Computed values

| Compound | Symmetry | Case | Theory | Remark | Overall reaction energy, normalised to the number of atoms removed [eV] |
|---|---|---|---|---|---|
| m-HfO2(-111) chlorinated to 9.2 Cl per nm² | - | reaction Hf* + 4 Cl* + 2 H(Me2amd)(g) → Hf vacancy + HfCl2(Me2amd)2(g) + 2 HCl(g) (Me2amd = N,N'-dimethylacetamidinate) at a top Hf atom (originally bonded to 4 O and 3 Cl), 1.31 nm² cell | RPBE//r2SCAN+rVV10 | r2SCAN+rVV10 missed its lab check on which materials etch; includes the strain of a crowded layer; may include a rearrangement of the surface | -1.73 |
| (0001) facet of LaF3 | - | reaction La* + 3 F* + 3 Si(CH3)3(OCH3)(g) → La vacancy + La(OCH3)3(g) + 3 SiF(CH3)3(g) at a top La atom (originally bonded to 9 F), 1.33 nm² cell | rev-vdW-DF2//r2SCAN+rVV10 | r2SCAN+rVV10 missed its lab check on which materials etch | 5.70 |
| (100) facet of HfF4 | - | reaction Hf* + 4 F* + 2 CH3COOH(g) → Hf vacancy + HfF2(CH3COO)2(g) + 2 HF(g) at a top Hf atom (originally bonded to 6 F), 1.52 nm² cell | rev-vdW-DF2//r2SCAN+rVV10 | r2SCAN+rVV10 missed its lab check on which materials etch | 2.91 |
| bulk In2O3 | Ia-3 | etch reaction 1/2 In2O3(s) + 3 HCl(g) + PMe3(g) → InCl3(PMe3)(g) + 1.5 H2O(g) | RPBE//r2SCAN+rVV10 | only r2SCAN+rVV10 has a lab check's verdict; the last uptake includes an O atom's return to its site | -2.33 |
| ZnO(s) | P63mc | etch reaction ZnO(s) + 2 HCl(g) + CO(g) → ZnCl2(CO)(g) + H2O(g) | r2SCAN+rVV10 | - | -0.09 |
| (10-14) facet of NiCl2 | - | reaction Ni* + 2 Cl* + 2 CNCH3(g) → Ni vacancy + NiCl2(CNCH3)2(g) at a top Ni atom (originally bonded to 5 Cl), 1.44 nm² cell | rev-vdW-DF2//r2SCAN+rVV10 | not checked against measurements; another spin state is close in energy | -0.34 |
| bulk Co | P63/mmc | etch reaction Co(s) + PF3(g) → Co(PF3)(g) | r2SCAN+rVV10 | another spin state is close in energy | 3.70 |
| (10-14) facet of MgCl2 | - | reaction Mg* + 2 Cl* + Hacnac(g) → Mg vacancy + MgCl(acnac)(g) + HCl(g) (acnac = 4-iminopent-2-en-2-olate) at a top Mg atom (originally bonded to 5 Cl), 1.56 nm² cell | ωB97M-V//r2SCAN+rVV10 | r2SCAN+rVV10 missed its lab check on which materials etch | 2.93 |